{"compound": "O vacancy near the interface of SiO₂ on polar GaN surfaces", "system": "3.0 Å into the amorphous SiO2 from interface 1, the Ga face, (0001), of GaN against SiO2, total charge 0, reaction: among the atoms of Si-Si + a free H atom, a step that breaks Ga-O and forms Si-H", "method": "r2SCAN+rVV10", "remark": "one path at one site in one model; not checked against measurements", "final-state total energy relative to the neutral site and atomic H in vacuum [eV]": -1.92}